RhPtO4 (Cmmm), [010] axis strained uniaxially by +0.75% by GGA-PBEsol (remark: doubtful: the average over energy may be far from the value at the Fermi level itself, and can even change the other way) -> density of states within about 0.2 eV of the Fermi level 0.649 states/eV per atom